{"compound": "Au2Nb2Ta", "space_group": "Fmmm", "method": "HSE12", "volume [Å³/atom]": 18}
{"compound": "GaSc3", "space_group": "Pm-3m", "method": "DFT (PBEsol)", "density of states within about 0.4 eV of the Fermi level [states/eV per atom]": 1.303}
{"compound": "InMg9Sn2", "space_group": "P4/mmm", "system": "Sn(i)^0, 24-atom supercell, elemental reference states", "method": "r2SCAN+SOC", "remark": "doubtful: it includes the strain energy of another functional's geometry", "formation energy [eV]": 2.3}
{"compound": "Co2FePt3", "space_group": "Cm", "method": "PBEsol+DMFT", "calculated band gap [eV]": 0.0}
{"compound": "BaBiSbZn", "space_group": "I4/mmm", "system": "(100) facet, d_slab = 6.8 Å", "method": "PET-OMAD-S (machine-learned potential)", "surface energy [J/m2]": 0.5}
{"compound": "InPd4Sb3", "space_group": "Imm2", "system": "(100) facet, d_slab = 8.1 Å", "method": "HSE06 hybrid DFT", "density of states within about 0.2 eV of the Fermi level [states/eV per atom]": 0.489}
{"compound": "ClGdO3Se", "space_group": "Pnma", "system": "(010) facet, d_slab = 7.0 Å", "method": "HISS", "electron affinity [eV]": 2.1}
{"compound": "CeC3O6H3", "space_group": "R3m", "system": "V(O)^0 (3-fold site), 26-atom supercell, elemental reference states", "method": "HSE06 hybrid DFT", "remark": "doubtful: it includes the strain energy of another functional's geometry", "formation energy [eV]": 5.4}
{"compound": "AgCs2S4V", "space_group": "Fddd", "system": "(010) facet, d_slab = 10.5 Å", "method": "DFT (PBEsol)", "surface energy [J/m2]": 0.2}
{"compound": "CaCuO2", "space_group": "Cmmm", "system": "(110) surface, 18.9 Å film", "method": "r2SCAN+D3(BJ)-ATM", "surface energy [J/m2]": 1.5}
{"compound": "Cr2V3W3", "space_group": "Immm", "system": "(010) facet, d_slab = 4.3 Å", "method": "r2SCAN meta-GGA", "work function [eV]": 4.7}
{"compound": "Sb2Se", "space_group": "P-3m1", "system": "V(Se)^0 (6-fold site), 36-atom supercell", "method": "r2SCAN+D3(BJ)", "mean outward shift of the defect site's first shell of neighbours [Å]": -0.123, "largest shift of a host atom [Å]": 0.480}
{"compound": "Pt12VZn3", "space_group": "P4/mmm", "system": "Ni(Pt) (site 2 of 5), 8.33% Ni-doped", "method": "HSE06 hybrid DFT", "density of states within about 0.4 eV of the Fermi level [states/eV per atom]": 0.504}
{"compound": "MgCN2", "space_group": "Pnma", "system": "(010) surface, 8.1 Å film", "method": "HSE06 hybrid DFT", "calculated smallest direct gap [eV]": 4.647}
{"compound": "BiOsSe", "space_group": "P2_1/c", "system": "(010) facet, d_slab = 6.4 Å", "method": "HSE06 hybrid DFT", "calculated band gap [eV]": 0.6}
{"compound": "AlCuPt2", "space_group": "P4/mmm", "system": "Sc(Pt), 1 of 16 replaced", "method": "SevenNet-0 (machine-learned potential)", "substitution energy [eV]": -0.2}
{"compound": "NaP2S6Sc", "space_group": "Fdd2", "system": "I(S) (site 2 of 3), 1 of 24 replaced", "method": "DFT (PBEsol)", "net spin moment of the cell [μB]": 1, "largest spin moment on one atom [μB]": 0.216}
{"compound": "Pb5S7Sn2", "space_group": "P-1", "system": "(010) facet, d_slab = 13.0 Å", "method": "HSE12s", "electron affinity [eV]": 3.3}
{"compound": "1T-tantalum(IV) sulfide", "method": "DFT (PBEsol)", "density of states within about 0.4 eV of the Fermi level [states/eV per atom]": 0.458}
{"compound": "potassium tetrafluorobromate(III)", "space_group": "I4/mcm", "system": "V(F)^0, 24-atom supercell", "method": "HSE06 hybrid DFT", "calculated gap between filled and empty levels [eV]": 2.738, "net spin moment of the cell [μB]": 1, "largest spin moment on one atom [μB]": 0.364}
{"compound": "strontium orthogermanate", "space_group": "P2_1/m", "system": "(010) facet, d_slab = 14.6 Å", "method": "HSE06 hybrid DFT", "calculated band gap [eV]": 4.9}
{"compound": "CaLa5", "space_group": "P4/mmm", "system": "Zr(Ca), 1 of 4 replaced", "method": "r2SCAN meta-GGA", "lattice constant a [Å]": 3.795, "lattice constant c [Å]": 15.34, "mean distance from the doped site to its 12 nearest neighbours [Å]": 3.608, "change in volume per atom [%]": -3.409}
{"compound": "lanthanum zirconium oxide", "space_group": "Fd-3m", "system": "Zn(Zr), 1 of 8 replaced", "method": "HSE06 hybrid DFT", "calculated widest gap near the Fermi level [eV]": 4.177, "calculated gap between filled and empty levels [eV]": 0.385, "net spin moment of the cell [μB]": 2, "largest spin moment on one atom [μB]": 0.288}
{"compound": "InGaZnO4", "space_group": "R3m", "system": "Pb substituting for In, 1 in 4", "method": "r2SCAN+rVV10", "remark": "doubtful: the k-mesh, or the interpolation on it, may be too coarse", "net spin moment of the cell [μB]": 0.125, "largest spin moment on one atom [μB]": 0.026}
{"compound": "platinum", "system": "thin (10-10)-oriented layer, ≈10-Å-thick layer", "method": "DFT (PBEsol)", "density of states within about 0.2 eV of the Fermi level [states/eV per atom]": 1.316}
{"compound": "NbTi", "system": "thin (110)-oriented layer, thickness ~14 Å, Ta replacing the outermost Nb atoms", "method": "r2SCAN meta-GGA", "density of states within about 0.2 eV of the Fermi level [states/eV per atom]": 1.649}
{"compound": "Cd2Se5Zn3", "space_group": "R3m", "system": "V(Se)^0 (site 4 of 5), 40-atom supercell, elemental reference states", "method": "PBEsol+D3", "remark": "doubtful: it includes the strain energy of another functional's geometry", "formation energy [eV]": 3.0}
{"compound": "Cs4Cl3Br", "space_group": "I4/mmm", "system": "(100) surface, 7.0 Å film", "method": "HLE17", "electron affinity [eV]": 1.2}
{"compound": "GaSeZr", "space_group": "P4/nmm", "system": "(100) facet, d_slab = 5.5 Å", "method": "HISS", "work function [eV]": 4.0}
{"compound": "MgO2Zn", "space_group": "Pmc2_1", "system": "P(O) (next to 3 Mg and 1 Zn), 1 of 16 replaced", "method": "DFT-LDA", "net spin moment of the cell [μB]": 1, "largest spin moment on one atom [μB]": 0.595}
{"compound": "Ga4InP5", "space_group": "R3m", "system": "(11-20) facet, d_slab = 7.8 Å", "method": "HSE06 hybrid DFT", "mean distance to the nearest neighbour [Å]": 2.356, "distance between the film's outermost nuclei [Å]": 6.813, "shortest distance between two atoms [Å]": 2.322}
{"compound": "CoFe2Pt3", "space_group": "P2/m", "system": "(001) facet, d_slab = 13.0 Å", "method": "r2SCAN meta-GGA", "magnetic moment [μB/atom]": 1.6}